DFT results

DD-RSH-CAM predicts that neutral interstitial Rh in SrRhO6I (No. 149) (27-atom cell) (remark: doubtful) has a calculated largest E_g near the Fermi energy of 2.356 eV.

LDA+U predicts that Fe replacing Ge in cadmium germanium phosphide chalcopyrite (1 in 8) has a calculated largest E_g near the Fermi energy of 0.605 eV and a calculated ε(lowest unoccupied) − ε(highest occupied) of 0.605 eV. In experiments on undoped CdGeP2 (chalcopyrite, I-42d), the band gap is 1.72 eV.